Computed values

compound  case  theory  remark  lower limit of log10 of the uptake rate on TiN(100) over that on Si$_{3}$N$_{4}$ at 350 °C  upper limit of the common logarithm of the ratio of the uptake rate on the (100) surface of TiN to that on Si$_{3}$N$_{4}$ at 350 °C
clean TiN(100) vs. amorphous Si$_{3}$N$_{4}$ (4.3 NH$_{2}$/nm², 4.3 NH/nm²)  initial uptake of bis(ethylcyclopentadienyl)ruthenium after the inhibitor bis(dimethylamino)dimethylsilane (100 Pa; a full layer wherever it stays), precursor at 10 Pa  transition-state theory on optB88-vdW//r2SCAN+rVV10 (no better than guessing on published processes)  r2SCAN+rVV10 missed its lab check on sticking probabilities; first steps on ideal surfaces, not a film's selectivity; one patch of a glass that a learned potential made; the limits are for a further step that takes 1 s or no time; the slab has a lower form; this approach missed its lab check on selectivity; uptake on Si3N4 is rough; uptake on TiN(100) is rough  9.8  11.8